- V3Co5 [Cmmm, no. 65]: PBEsol length of lattice vector a 6.845 Å, length of lattice vector b 7.213 Å, c 3.531 Å, theoretical density 8.524 g cm⁻³, average distance from each atom to its closest neighbor 2.419 Å, mean interatomic distance between vanadium and its 12 nearest neighbouring atoms 2.503 Å
- Ti10Ga6N [P-31m, no. 162], Bi atom occupying a Ti lattice site (Bi_Ti) (site 2 of 3), substitution level 1/20: r²SCAN length of lattice vector a 7.634 Å, c 5.270 Å, average nearest-neighbor distance at the 8-coordinate dopant site 2.777 Å, relative change in volume per atom 2.096 %